Computed values

At the LDA on r2SCAN+rVV10 geometries level, a free-standing (-101) film of 8 cation layers cut from monoclinic (P21/c) Hf0.5Zr0.5O2 (Hf and Zr in alternate planes, with 1 HCl taken up on each face per 35 Å² cell) (remark: not checked against measurements) shows a surface formation energy (mean of both faces, relative to the crystal and free HCl at 0 K) of 0.6 J/m^2, an energy with respect to the bulk monoclinic (P21/c) phase and isolated HCl at 0 K of 158.7 meV per cation and a total-energy change on adsorption per HCl added to the pristine slab (negative if stabilizing) of -2.182 eV.

According to r2SCAN+rVV10, a free-standing (0001) film of 10 cation layers cut from layered hexagonal (P63/mmc) GaN (hkl relative to a 3.3 Å × 3.3 Å × 4.7 Å cell, unpassivated) (remark: not checked against measurements) has a surface formation energy (mean of both faces) of 0.6 J/m^2, an E − E<sub>bulk</sub>(wurtzite, P63mc) of 567.4 meV per cation, an energy of the crystal that it was cut from relative to the bulk wurtzite (P63mc) phase of 491.3 meV per cation and an absolute value of the vacuum-level discontinuity across the film of 0.00 eV.